Calculations on rhombohedral SnSb2Te4 [R-3m] with TASK yield a calculated largest Eg near the Fermi energy of 0.509 eV and a calculated gap between the highest occupied and lowest unoccupied levels of 0.509 eV.
With r²SCAN+D3(BJ), we obtain for a Cd substitutional on Al (CdAl) in trigonal AlSnO3 [P-31m] (substitution level 1/6) a net spin magnetic moment per cell of 1 Bohr magnetons and a largest local spin magnetic moment μ_spin of 0.135 Bohr magnetons.
With PBEsol+DMFT, we obtain for the (100) surface of Ta2VO6 [P42/mnm] (9.5 Å film) (remark: not the ground state) a largest local d moment surviving at long times in the paramagnet of 2.918 Bohr magnetons and a largest instantaneous d-electron local moment of 3.005 Bohr magnetons.
Calculations on rhombohedral Ca2IrRh3 [R-3m] with r²SCAN yield a DOS within ~0.4 eV of EF of 0.946 states/eV per atom.